Calculations on an O atom (bonded to 2 Hf at 2.04 to 2.05 Å and 1 La at 2.29 Å; bonded to the added La; 2.0 Å into the monoclinic HfO2 from the interface) at an O vacancy with 2 La in place of 2 Hf beside it (charge -1; spin moment 1 μB; 0.9 Å into the monoclinic HfO2 from the interface) in a stack of monoclinic HfO2(001) on amorphous SiO2 with HSE06 (remark: one small model of the interface; includes a wider rearrangement of the stack) yield a ground-state O partial charge from intrinsic atomic orbitals of -0.72 e.
With HSE06, we obtain for an O atom (bonded to 2 Si at 1.61 to 1.62 Å with an angle of 131°; 3.4 Å from the defect's centre; 1.4 Å into the amorphous SiO2 from the interface) at a Si dangling bond (backed by three Si, a model of the Pb1 centre) (charge 0; spin moment 1 μB; 0.7 Å into the Si from the interface) in a stack of (001)Si/SiO2 structure (remark: one small model of the interface) a ground-state O partial charge from intrinsic atomic orbitals of -0.91 e.